First-principles data

formula & case & method & remark & ΔE$_{ads}$ for the molecularly adsorbed state (negative = stable) [eV] \\
\hline
a-Si$_{3}$N$_{4}$ with 4.3 NH$_{2}$/nm² and 4.3 NH/nm² & tetrakis(dimethylamido)hafnium adsorbed on a full inhibitor layer of acetic acid (bound by AcOH + NH2* → C2H3O2* + NH3; 4.3 per nm²), A = 1.16 nm² per cell & r2SCAN+rVV10 & not checked against measurements; one patch of a glass that a learned potential made; the slab has a lower form & -0.87 \\
a-SiO$_{2}$ slab with 4.1 surface OH per nm² & MoO2Cl2 adsorbed on a full inhibitor layer of butylphosphonic acid (bound by BuPO3H2 + OH* → PC4H10O3* + H2O; 3.4 per nm²), less one molecule per cell,, A = 1.45 nm² per cell & r2SCAN+rVV10 & not checked against measurements; one patch of a glass that a learned potential made; the slab has a lower form & -1.24 \\
clean W(110) & bis(ethylbenzene)molybdenum adsorbed on a full inhibitor layer of (dimethylamino)trimethylsilane (bound by SiMe3(NMe2) → SiC5H14N* + ½ H2; 2.0 per nm²), less one molecule per cell,, A = 1.48 nm² per cell & optB88-vdW//r2SCAN+rVV10 & not checked against measurements; a structure isn't fully relaxed & -1.95 \\
amorphous Al2O3 with 7.2 OH per nm² & MoF6 adsorbed on a full inhibitor layer of (dimethylamino)trimethylsilane (bound by SiMe3(NMe2) + H* → SiC3H9* + C2H7N; 2.7 per nm²), less one molecule per cell,, 1.11 nm² cell & r2SCAN+rVV10 & not checked against measurements; one patch of a glass that a learned potential made; the slab has a lower form & -1.03 \\
bare Ru(0001) & acetic acid adsorbed, 1.01 nm² cell & optB88-vdW//r2SCAN+rVV10 & not checked against measurements & -0.95 \\
clean Mo(110) & tricarbonyl(cycloheptatriene)molybdenum adsorbed on a full inhibitor layer of trimethoxy(propyl)silane (bound by Si(nPr)(OMe)3 → SiC5H13O2* + CH2O* + ½ H2; 2.0 per nm²), A = 1.54 nm² per cell & rev-vdW-DF2//r2SCAN+rVV10 & not checked against measurements; it binds more strongly between the inhibitors & -0.66 \\
bare TiN(100) surface & bis(ethylcyclopentadienyl)ruthenium adsorbed on a full inhibitor layer of methanethiol (bound by MeSH → CH3S* + ½ H2; 6.2 per nm²), less one molecule per cell,, A = 1.78 nm² per cell & optB88-vdW//r2SCAN+rVV10 & not checked against measurements & -0.84 \\